According to LDA, anatase TiO2 with 4 Ta for Ti and 1 Ti vacancy in 12 formula units (lowest arrangement found, stress-free, space group P1, the ideal anatase cell's axes a ≤ b) (remark: the same calculation in PBEsol on the r2SCAN+rVV10 structure missed its lab check) has an optical dielectric constant ε_opt (E ∥ a) of 6.09, an ion-clamped dielectric constant along b of 6.03 and an electronic (ion-clamped) permittivity along c of 5.57.